Simulation summary

| Formula | Symmetry | System | Theory | Remark | Result |
|---|---|---|---|---|---|
| amorphous InGaZnO_x (In/Ga/Zn molar ratio 1/2/1) | - | O atom (bonded to 1 In and 2 Ga at 1.85 to 2.22 Å), defect-free quenched configuration #2 | r2SCAN with semicore states | such values missed their lab check; a learned potential made the glass | ¹⁷O quadrupolar coupling constant C_Q 6.37 MHz |
| reaction Al(CH3)2* → Al(CH3)* + CH3* on Al/Ni-terminated NiAl(110) precovered with 6.4 CH per nm² | - | lateral cell area: 0.94 nm² | harmonic transition-state theory on optB88-vdW//rev-vdW-DF2 | the same calculation in rev-vdW-DF2 missed its lab check on clean surfaces' barriers; the layer rearranges into a lower form than its reference; the layer has a lower arrangement that the search missed | log10 of the backward rate constant in site⁻¹ s⁻¹ at 300 °C and unit coverages 12.2 |
| polar orthorhombic (Pca21) HfO2 with Ce on 6.25% of the cation sites | - | +2% biaxially strained (001) film, disorder represented by a single Hf30Ce2O64 SQS, concerted polarization flip along the tetragonal pathway | DFT-LDA | not checked against measurements; the tetragonal structure is no minimum here, so the path may pass by others | energy of the polarization-reversed state with respect to the starting state, for a fixed dopant arrangement 3.1 meV per formula unit; Psp (half the switching charge along c) 48.1 μC cm⁻² |
| 4H-CSi | - | P_{i} center | r2SCAN with HSE06 band edges | a lower state may be missing; the host's gap may be too narrow | transition level ε(-/+) measured from the VBM 2.31 eV; transition level ε(-/+) measured down from the CBM 0.83 eV |
| initially bare Al(110), after adsorbing 4.4 Br per nm² | - | removal of one surface atom as AlBr(g), 0.90 nm² cell | r2SCAN+rVV10 | not checked against measurements; an upper bound | E_removal (easiest site found, any ligands from the surface) 2.59 eV |
| CO on the (111) surface of iridium precovered with 3.9 CH species per nm² | - | lateral cell area: 1.03 nm² | RPBE//rev-vdW-DF2 | the same calculation in rev-vdW-DF2 missed its lab check on clean surfaces | surface binding energy of the adsorbate, Eb (negative if bound) -1.55 eV; E_ads − E_ads(clean surface), positive if weaker 0.25 eV |
| Ag | Fm-3m | Se_Ag at the (111) CTB, relative to the bulk site | RPBE on rescaled r2SCAN geometries (VASP) | not checked against measurements | site energy at 0.0 Å from the fault center (hexagonal stacking) -0.016 eV; site energy at 2.4 Å from the fault center (cubic stacking) -0.015 eV |
| the reaction CO* → C* + O* on Pt(111) | - | - | harmonic transition-state theory on rev-vdW-DF2 | this method missed its lab check on barriers | log10(kf/s⁻¹) at 200 °C -25.0; log10(kf/s⁻¹) at 300 °C -18.5; log10(kf/s⁻¹) at 400 °C -13.9; log10 of the backward rate constant in site⁻¹ s⁻¹ at 300 °C and unit coverages -2.5; log10 of the reactive sticking coefficient at 300 °C -18.2 |
| lone Rh atom on free-standing graphene with a divacancy edge-decorated by one H per rim atom (4 rim atoms) | - | - | rev-vdW-DF2 on r2SCAN+rVV10 geometries | not checked against measurements; a trap on the path costs more to leave; leaving the opening costs more | through-sheet diffusion barrier from where the atom lands 0.31 eV |
| B1 MgO | - | C_{Mg} center, -2 charge state with 2 unpaired electrons, C displaced to an interstitial-like position next to a vacancy | r²SCAN | - | distance r(C–O) to the nearest O (counting atoms neighbouring C or its initial position) 1.36 Å; stretching constant k(C–O) for the nearest O among atoms neighboring C or its starting site 35.6 eV/Å²; interatomic distance from C to each of its 2 nearest Mg among the neighbours of C and of its original site 2.09 Å; C–Mg bond-stretching force constant k (2 closest Mg among the neighbours of C and of its original site) 7.5 eV/Å²; C–O distance for the 2nd to 3rd nearest O atoms among the neighbors of C and of its initial site 2.64 Å; longitudinal force constant between C and each of the 2nd to 3rd nearest O atoms neighboring it or its starting site 2.0 eV/Å² |
| MoCpN(CO) adsorbed on Mo(110) | - | - | rev-vdW-DF2 | - | C–O bond length in the adsorbate 1.35 Å; Mo–N bond length in the adsorbate 2.09 Å |
| V_O+2H complex in a-GaZnO (Ga:Zn = 1:5) | - | - | r²SCAN | a learned potential made the glass; not checked against measurements; the RPA puts such levels lower in energy | site-to-site standard deviation of the +2/0 thermodynamic transition level 0.33 eV; standard deviation over sites of the transition level ε(+2/0), including any exothermic hop at each charge 0.33 eV |
| Ge in place of one Ta atom 0.8 Å below the Si-terminated TaSi2(10-12) surface | - | Ge relaxes off the site | RPBE on rescaled rev-vdW-DF2 geometries | the same calculation in rev-vdW-DF2 missed its lab check on pure metals; a host atom moved far off its site | E_sub (Ge replacing Ta, solid Ge and Ta as references) 2.08 eV; segregation energy relative to the equivalent site 4.2 Å below the surface (negative if this site is favored) -2.22 eV |
| anosovite-type N5Ta3 | - | Ti_{i} center | r2SCAN with HSE06 band edges | a lower state may be missing; a charge may not be stable | ZPL (h⁺ capture at q = +3) 1.51 eV; Franck–Condon relaxation energy on hole trapping by the +3 charge state 0.62 eV; ⟨ħω⟩ (h⁺ capture, initial q = +3) 48 meV; Huang–Rhys factor S (lower bound, hole capture, q = +3) 12.9; classical barrier ΔEb for non-radiative hole capture in the +3 charge state 0.32 eV; emission linewidth at 300 K for hole capture by the +3 charge state 0.48 eV |
| monoclinic HfO2 | P2_1/c | N_{i} center, charge +1, atom: O with 1 N at 1.47 Å and 3 Hf at 2.13 to 2.36 Å, 1.5 Å from the defect | r2SCAN ΔSCF | such values missed their lab check | O 1s binding energy shift with respect to the corresponding site in the pristine bulk 2.39 eV; ΔEB(O 1s) relative to the perfect-crystal O site average 2.15 eV; initial-state contribution to the O 1s core-level shift relative to the same site in the perfect crystal 2.41 eV; final-state contribution to the O 1s core-level shift relative to the same site in the perfect crystal -0.02 eV |
| gas-phase reaction Al(C2H5)2(EtCp) → Al(cyclo[C(CH2CH2)CHCHCHCH])(C2H5) + C2H6 | - | - | ωB97M-V//PBE0-D3(BJ) | this method missed its lab check on main-group barriers | enthalpy barrier at 298 K for one step 209.3 kJ/mol |